Calculated properties

| Compound | System | Functional | Remark | A_iso(¹¹⁵In) [MHz] | Principal value of A(¹¹⁵In) with the smallest magnitude [MHz] | ¹¹⁵In hyperfine coupling tensor principal component (intermediate in magnitude) [MHz] | Principal value of A(¹¹⁵In) with the largest magnitude [MHz] |
|---|---|---|---|---|---|---|---|
| amorphous InGaZnO4 of low density (5.24 g/cm³) | In atom (neighbours O at 2.06, 2.10, 2.13, 2.18 and 2.29 Å; H at 2.18 Å; nearest metal Zn at 3.16 Å; 2.18 Å from the defect) at interstitial H (charge 0; as H on metal; nearest metals Zn at 1.7 Å, In at 2.2 Å, Zn at 2.5 Å, Ga at 2.8 Å and In at 3.1 Å) | HSE06 on r2SCAN geometries | a learned potential made the glass; the structure isn't a minimum in HSE06; this method's Ga and In couplings were 30 to 70% too small in two measured radicals; the isotropic part lacks core polarization; this form is never the stable one in HSE06 | -144 | -125 | -151 | -155 |